r2SCAN gives Ni2Cu2In5Bi (P3m1) (on the lattice of Ni2Ag2In5Bi) an average nearest-neighbor distance ⟨dNN⟩ of 2.705 Å and a mean distance between the copper site and the 11 closest atoms of 2.900 Å.

HSE06 predicts that Bi2LaGaO6 (R3) (on the lattice of Bi2LaAlO6) has an average nearest-neighbor distance ⟨dNN⟩ of 2.102 Å and a mean distance between the gallium site and the 6 closest atoms of 2.040 Å.

PBEsol gives LaFeGa5 (P4/mmm, tetragonal) (with the lattice vectors of UFeGa5) an average nearest-neighbor distance ⟨dNN⟩ of 2.579 Å and a mean distance between the lanthanum site and the 14 closest atoms of 3.007 Å.

r2SCAN gives Sc4SnSe3 (Cmmm, orthorhombic) (-2.25% (010) biaxial strain, out-of-plane dimension fixed) an average nearest-neighbor distance ⟨dNN⟩ of 2.713 Å, a smallest first-neighbour distance of scandium of 2.675 Å and a largest Sc–ligand distance in the first coordination shell of 2.816 Å.

PBEsol gives Sc3CoCu2 (P4/mmm, tetragonal) (with the lattice vectors of Sc3CoAu2) an average nearest-neighbor distance ⟨dNN⟩ of 2.807 Å and a mean distance between the copper site and the 14 closest atoms of 3.047 Å.

PBEsol gives Mn2HgC (R-3m, rhombohedral) (120° spin spiral) an average nearest-neighbor distance ⟨dNN⟩ of 2.179 Å.

r2SCAN gives PbGeSi (P-3m1) (+2.4% biaxial strain in the (0001) plane, other dimensions held) an average nearest-neighbor distance ⟨dNN⟩ of 2.532 Å, a smallest first-neighbour distance of lead of 2.833 Å and a largest Pb–ligand distance in the first coordination shell of 2.833 Å.

PBEsol predicts that MnPtCuAl (F-43m, cubic) (moments at tetrahedral angles) has an average nearest-neighbor distance ⟨dNN⟩ of 2.596 Å.